With r²SCAN+rVV10 shifted to the HSE06 gap, we obtain for monoclinic ThTl<sub>2</sub>I<sub>4</sub>Br<sub>2</sub> [C2/m] a direct-transition absorption onset at α = 1 × 10⁴ cm⁻¹ of 3.92 eV, a calculated absorption onset energy minus bandgap of 0.33 eV, a direct-transition absorption onset at α = 10 × 10⁴ cm⁻¹ of 4.23 eV, a direct absorption coefficient at 589 nm of 0.00 per μm and a limiting efficiency of a 0.5-micrometre-thick solar cell based on the direct absorption spectrum of 0.1 %.

With r²SCAN+rVV10 shifted to the HSE06 gap, we obtain for triclinic C<sub>13</sub>H<sub>13</sub>NO<sub>2</sub>S [P-1] a direct-transition absorption onset at α = 1 × 10⁴ cm⁻¹ of 3.61 eV, a calculated absorption onset energy minus bandgap of 0.00 eV, a direct-transition absorption onset at α = 10 × 10⁴ cm⁻¹ of 3.63 eV, a direct absorption coefficient at 589 nm of 0.00 per μm and a limiting efficiency of a 0.5-micrometre-thick solar cell based on the direct absorption spectrum of 0.9 %.

Calculations on rhombohedral Ga<sub>2</sub>Zn<sub>2</sub>O<sub>5</sub> [R3m] with r²SCAN shifted to the HSE06 gap yield a direct-transition absorption onset at α = 1 × 10⁴ cm⁻¹ of 3.06 eV, a calculated absorption onset energy minus bandgap of 0.05 eV, a direct-transition absorption onset at α = 10 × 10⁴ cm⁻¹ of 4.65 eV, a direct absorption coefficient at 589 nm of 0.00 per μm and a limiting efficiency of a 0.5-micrometre-thick solar cell based on the direct absorption spectrum of 3.7 %.

With r²SCAN+U+rVV10 shifted to the HSE06 gap, we obtain for monoclinic V<sub>3</sub>MgI<sub>8</sub> [C2/m] a direct-transition absorption onset at α = 1 × 10⁴ cm⁻¹ of 3.88 eV, a calculated absorption onset energy minus bandgap of 0.19 eV, a direct-transition absorption onset at α = 10 × 10⁴ cm⁻¹ of 4.79 eV, a direct absorption coefficient at 589 nm of 0.00 per μm and a limiting efficiency of a 0.5-micrometre-thick solar cell based on the direct absorption spectrum of 0.1 %.

Calculations on monoclinic C<sub>4</sub>H<sub>10</sub>CdN<sub>6</sub>OS<sub>2</sub> [P2/c] with r²SCAN+rVV10 shifted to the HSE06 gap yield a direct-transition absorption onset at α = 1 × 10⁴ cm⁻¹ of 5.05 eV, a calculated absorption onset energy minus bandgap of 0.17 eV, a direct-transition absorption onset at α = 10 × 10⁴ cm⁻¹ of 5.18 eV, a direct absorption coefficient at 589 nm of 0.00 per μm and a limiting efficiency of a 0.5-micrometre-thick solar cell based on the direct absorption spectrum of 0.0 %.

With r²SCAN shifted to the HSE06 gap with spin–orbit coupling, we obtain for rhombohedral BiLa<sub>3</sub>Rb<sub>4</sub>S<sub>8</sub> [R-3m] a direct-transition absorption onset at α = 1 × 10⁴ cm⁻¹ of 3.06 eV, a calculated absorption onset energy minus bandgap of 0.16 eV, a direct-transition absorption onset at α = 10 × 10⁴ cm⁻¹ of 3.12 eV, a direct absorption coefficient at 589 nm of 0.00 per μm and a limiting efficiency of a 0.5-micrometre-thick solar cell based on the direct absorption spectrum of 3.7 %.

With r²SCAN shifted to the HSE06 gap, we obtain for AcPuO4(OH)2 [P-1] a direct-transition absorption onset at α = 1 × 10⁴ cm⁻¹ of 3.58 eV, a calculated absorption onset energy minus bandgap of 0.17 eV, a direct-transition absorption onset at α = 10 × 10⁴ cm⁻¹ of 3.86 eV, a direct absorption coefficient at 589 nm of 0.00 per μm and a limiting efficiency of a 0.5-micrometre-thick solar cell based on the direct absorption spectrum of 1.0 %.

Calculations on tetragonal europium orthovanadate [I4<sub>1</sub>/amd] with r²SCAN shifted to the HSE06 gap yield a direct-transition absorption onset at α = 1 × 10⁴ cm⁻¹ of 3.51 eV, a calculated absorption onset energy minus bandgap of 0.08 eV, a direct-transition absorption onset at α = 10 × 10⁴ cm⁻¹ of 3.73 eV, a direct absorption coefficient at 589 nm of 0.00 per μm and a limiting efficiency of a 0.5-micrometre-thick solar cell based on the direct absorption spectrum of 1.2 %.

With r²SCAN shifted to the HSE06 gap, we obtain for BiInO3 [R3c] a direct-transition absorption onset at α = 1 × 10⁴ cm⁻¹ of 4.43 eV, a calculated absorption onset energy minus bandgap of 0.18 eV, a direct-transition absorption onset at α = 10 × 10⁴ cm⁻¹ of 4.46 eV, a direct absorption coefficient at 589 nm of 0.00 per μm and a limiting efficiency of a 0.5-micrometre-thick solar cell based on the direct absorption spectrum of 0.0 %.

Calculations on FeAl2O4 [I41/amd] with r²SCAN+U shifted to the HSE06 gap yield a direct-transition absorption onset at α = 1 × 10⁴ cm⁻¹ of 3.98 eV, a calculated absorption onset energy minus bandgap of 0.57 eV, a direct-transition absorption onset at α = 10 × 10⁴ cm⁻¹ of 5.88 eV, a direct absorption coefficient at 589 nm of 0.00 per μm and a limiting efficiency of a 0.5-micrometre-thick solar cell based on the direct absorption spectrum of 0.1 %.

With r²SCAN+rVV10 shifted to the HSE06 gap, we obtain for tetragonal HgSrBr<sub>4</sub> [I4<sub>1</sub>/a] a direct-transition absorption onset at α = 1 × 10⁴ cm⁻¹ of 3.34 eV, a calculated absorption onset energy minus bandgap of 0.01 eV, a direct-transition absorption onset at α = 10 × 10⁴ cm⁻¹ of 3.71 eV, a direct absorption coefficient at 589 nm of 0.00 per μm and a limiting efficiency of a 0.5-micrometre-thick solar cell based on the direct absorption spectrum of 2.0 %.

Calculations on trigonal GaNiAgF<sub>6</sub> [P-31c] with r²SCAN+U shifted to the HSE06 gap yield a direct-transition absorption onset at α = 1 × 10⁴ cm⁻¹ of 5.09 eV, a calculated absorption onset energy minus bandgap of 0.77 eV, a direct-transition absorption onset at α = 10 × 10⁴ cm⁻¹ of 5.46 eV, a direct absorption coefficient at 589 nm of 0.00 per μm and a limiting efficiency of a 0.5-micrometre-thick solar cell based on the direct absorption spectrum of 0.0 %.